PET-MAD-S 1.6 (machine-learned potential) run on rhombohedral C5 Hf2 Ta3 (#166), at 1.5 GPa finished: volume = 11.5 A^3/atom
MACE-MPA-0 (machine-learned potential) run on Ru2Ni (Fm-3m) finished: enthalpy of formation = 0.72 eV per atom
DFT-PBE run on monoclinic Ge3 Pd2 Pt2 Si1 (#6) finished: average DOS within approximately ±0.2 eV of the Fermi level = 0.280 states/eV per atom
HSE06@PBE run on orthorhombic Hf1 O8 Zr3 (#38), -0.75% biaxial strain in the (001) plane finished: computed smallest direct gap = 6.279 eV